DFT results

HISS run on rutile SnO₂ in P4₂/mnm, Cu substitutional on Sn (CuSn), total spin moment of 3 μB in the 0 charge state and 2 μB in the -1 charge state (remark: the spin is unsure) finished: total mass-weighted distortion ΔQ (0/-1) = 2.90 amu^½ Å, maximum ionic displacement between the 0 and -1 charge states = 0.16 Å
HISS run on B4 ZnO, vacancy–In complex (VZn–InZn), total spin moment of 1 μB in the 0 charge state and 0 μB in the -1 charge state finished: total mass-weighted distortion ΔQ (0/-1) = 2.63 amu^½ Å, maximum ionic displacement between the 0 and -1 charge states = 0.18 Å
r2SCAN run on 4H-SiC, vacancy–F complex (VC–FC), h and k C sites, moment 0 μB for q = +1 and 1 μB for q = 0, metastable structure for q = 0 (remark: it has rearranged away from the named sites) finished: total mass-weighted distortion ΔQ (+1/0) = 1.32 amu^½ Å, maximum ionic displacement between the +1 and 0 charge states = 0.14 Å
HSE06 run on interstitial H near the interfaces of the ZrO₂/SiO₂/Si(001) structure, 1.4 Å inside the amorphous ZrO₂ layer from interface 3 (second SiO₂/ZrO₂ boundary), coordinated by 1 O when q = +1 and by 2 Zr when q = -1 (remark: one site in one model; one charge is only metastable; the H stays a proton, with its electrons on the stack's own atoms; not converged with the cell's size; this method missed its lab check; includes rebonding) finished: mass-weighted distortion ΔQ (0/-1) = 16.8 amu^½ Å
HSE06 run on interstitial O near the a-HfO₂/a-InGa₃Zn₂O₈ interface, interface 1, 0.2 Å into a-InGa₃Zn₂O₈, bonds to 1 Hf + 1 O + 1 Zn (q = 0) and to 1 Hf + 1 In + 1 Zn (q = -2) (remark: one site in one model; the glass itself may hold the carrier; includes a wider rearrangement of the stack; the defect moves or rebonds away from this site; not converged with the cell's size; its depth differs with its charge; this method missed its lab check; includes rebonding) finished: mass-weighted distortion ΔQ (0/-2) = 22.7 amu^½ Å
HSE06 run on 2H-AlN, Re substitutional on Al (ReAl), spin magnetic moments of 0 and 1 μB in charge states 0 and -1, respectively, metastable in charge state -1 finished: total mass-weighted distortion ΔQ (0/-1) = 1.55 amu^½ Å, maximum ionic displacement between the 0 and -1 charge states = 0.13 Å
r2SCAN run on cubic BAs in F-43m, Sb on B's site, net spin 1 μB at charge +1 and 0 μB at charge 0 finished: total mass-weighted distortion ΔQ (+1/0) = 3.86 amu^½ Å, maximum ionic displacement between the +1 and 0 charge states = 0.33 Å
HSE06 run on sinoite (Si₂N₂O), Cr substitutional on Si (CrSi), total spin moment of 3 μB in the -1 charge state and 4 μB in the -2 charge state finished: total mass-weighted distortion ΔQ (-1/-2) = 1.68 amu^½ Å, maximum ionic displacement between the -1 and -2 charge states = 0.18 Å